Q: What does r2SCAN give for the vacancy–hydrogen complex (Va_Hf–H_i) in orthorhombic HfO2 in Pca2_1, orthorhombic (charge -3, C1 symmetry, atom: the defect's H, with 1 O as neighbours)?
A: The on-site IFC along the stiffest principal axis (rest of the lattice fixed) is 47.9 eV/Å², the on-site force constant along the intermediate principal axis (all other atoms fixed) is 2.42 eV/Å², the on-site force constant along the softest direction (all other atoms fixed) is 0.74 eV/Å² and the decrease in harmonic zero-point energy on replacing hydrogen with deuterium is 85 meV.

Task: estimate the HSE06 + transition-state theory with a kT/h prefactor result for near-interfacial V_O in an amorphous Al2O3/InGa3Zn2O8 bilayer, both layers amorphous (0.8 Å into the amorphous InGa3Zn2O8 from interface 2, total charge 0, reaction: the O vacancy + H2 → 2 H on its cations) (remark: one path at one site in one model; not checked against measurements).
Answer: log10 of the backward rate constant in s⁻¹, including ZPE correction, at 125 °C -4.9 and log10 of the backward rate constant in s⁻¹, including ZPE correction, at 400 °C 2.6